Computed values

## c-BN:Si (F-43m) with Si_N on 1.56% of N sites, 1.3×10²¹ cm⁻³, non-SOC calculation, ordered array of charge-neutral dopants, undoped r2SCAN cell parameters, dopant point group 3m
HSE06 on r2SCAN geometries results
remark: not checked against measurements
calculated band gap of the undoped host: 5.786 eV

## 2H-MoTe₂ (P63/mmc) substitutionally doped with nitrogen to 5.4×10²⁰ cm⁻³ (2.08% of the tellurium sites), layered crystal in bulk form, neutral dopant superlattice, r2SCAN+rVV10 cell parameters of the undoped host, SOC excluded
r2SCAN on r2SCAN+rVV10 geometries results
remark: not checked against measurements
calculated band gap of the undoped host: 0.878 eV

## tin-doped α-Ga₂O₃ (R-3c), 3.12% Ga-site substitution, 1.3×10²¹ cm⁻³, periodically repeated neutral dopants, lattice constants fixed at the undoped r2SCAN values, no SOC
LAK on r2SCAN geometries results
remark: not checked against measurements
calculated band gap of the undoped host: 3.834 eV

## heavily tellurium-doped AlSb (F-43m, 1.1×10²¹ dopant atoms/cm³ on 6.25% of the antimony sites), neutral dopant repeated periodically, cell clamped at the dopant-free r2SCAN+rVV10 lattice, SO coupling ignored
r2SCAN results
remark: not checked against measurements
calculated band gap of the undoped host: 1.469 eV